DFT results

ωB97M-V/SMD//B3LYP-D4 with no outer waters and a literature proton hydration energy predicts that the aqueous half-reaction [Fe(C10H12N2O8)(H2O)]⁻ + e⁻ ⇌ [Fe(C10H12N2O8)]²⁻ + H2O (ligand, in any protonation state: ethylenediaminetetraacetate) (remark: this method missed its lab check; the method's mean absolute error on like measurements is 0.49 V) has a standard reduction potential vs SHE of 0.33 V. LC-ωPBE-D3(BJ)/SMD//B3LYP-D4 with no outer waters and a literature proton hydration energy predicts that the [TiCl4(H2O)2]/[TiCl4(H2O)2]⁻ half-cell couple (aq) (remark: the same calculation in ωB97M-V/SMD missed its lab check; the method's mean absolute error on like measurements is 0.44 V) has a standard reduction potential vs SHE of 0.75 V. PBE0-D3(BJ)/SMD//B3LYP-D4 with no outer waters gives the half-cell reaction [TiF2(OH)3(H2O)]⁻(aq) + H⁺(aq) + e⁻ ⇌ [TiF2(OH)2(H2O)2]⁻(aq) (remark: the same calculation in ωB97M-V/SMD missed its lab check; the method's mean absolute error on like measurements is 0.38 V) a standard reduction potential vs SHE of -0.53 V. PBE0-D3(BJ)/SMD//B3LYP-D4 with no outer waters gives the combined e⁻ and H⁺ addition to [WO2F4]²⁻ forming [WOF4(OH)]²⁻ in aqueous solution (remark: the same calculation in ωB97M-V/SMD missed its lab check; the method's mean absolute error on like measurements is 0.38 V) a standard reduction potential vs SHE of -0.54 V.